DFT results

Compound & Space group & System & Theory & Remark & Formation energy [eV atom⁻¹] & measured \\
\hline
ZnHgBr$_{4}$ & - & atomically thin sheet & DFT-PBEsol & - & -0.75 & - \\
TiWCN & R3m & - & SevenNet-0 (machine-learned potential) & doubtful: it relaxed to a cell whose proportions differ from the given one's by over 8% & -0.73 & - \\
CaH$_{2}$ & P4$_{2}$/mnm & - & PET-OMat-S (machine-learned potential) & - & -0.47 & CaH2 (Pnma): formation enthalpy -186.3 kJ/mol (298 K) \\
BN & P6$_{3}$/mmc & - & DFT-PBE & - & 0.58 & BN (phase not stated): formation enthalpy -252 kJ/mol (298 K) \\
TaPO & P2$_{1}$/c & - & SCAN & doubtful: it includes the strain energy of another functional's geometry & -1.49 & - \\
BaNa$_{2}$S$_{2}$ & P$\bar{3}$m1 & - & PET-OMAD-S+D3(BJ) (machine-learned potential) & - & -1.61 & - \\
CdZn$_{5}$Te$_{6}$ & Amm2 & - & PBE+D3(BJ) & - & -0.07 & - \\
anatase-type ZrO$_{2}$ & - & - & DFT-PBE & doubtful: it includes the strain energy of another functional's geometry & -3.41 & ZrO2 (α, P21/c): formation enthalpy -1097.5 kJ/mol (298 K) \\
LaTaO$_{4}$ & C2/m & - & MACE-MPA-0 (machine-learned potential) & - & -3.34 & - \\
Cr3Mo3CN5 & P3m1 & - & AM05 & doubtful: it includes the strain energy of another functional's geometry & -0.39 & - \\
Cs$_{2}$Ba$_{3}$Sr$_{3}$ & R3m & - & DFT-PBE & - & 0.15 & - \\
InGa$_{2}$Sb$_{2}$As & I$\bar{4}$m2 & - & DFT-PBE & - & -0.16 & - \\
EuPbTe$_{2}$ & R$\bar{3}$m & - & DFT-PBE & - & -1.03 & - \\
Zn2HfGeO6 & R3 & - & WC & - & -2.16 & - \\
BaPd$_{2}$P$_{2}$ & P4/mmm & - & vdW-DF-C09 & - & -0.87 & - \\
Hf$_{2}$Se$_{3}$Te & P2$_{1}$/m & - & PBE+D3(BJ) & - & -1.20 & - \\